Simulation summary

crystal & case & functional & remark & energy of formation from the perovskites, 0.5 BaTiO$_{3}$ + 0.5 BaZrO$_{3}$ [meV per formula unit] \\
\hline
a (111) superlattice of perovskite BaTiO3 and BaZrO3 & 2 and 2 cation planes in turn, stress-free & r2SCAN+rVV10 & not checked against measurements & 33.6 \\